First-principles data

When Cs₂RbAuF₆ [I4/mmm, #139] is calculated with r²SCAN+rVV10, the formation energy is -2.33 eV/atom.

We ran r²SCAN+rVV10 on Cs2OsO4Cl2 [R3m] and found that its density is 3.81 g/cm³, its energy above competing phases is 45 meV/atom and its cohesive energy is 4.25 eV/atom.

We ran HSEsol on RbKGeF6 [P63mc] and found that its volume is 15.4 Å³/atom.

When CaMnSi [I4/mmm, #139] is calculated with r2SCAN (remark: the magnetic order is undecided), the magnetic moment is 0.43 μB/atom.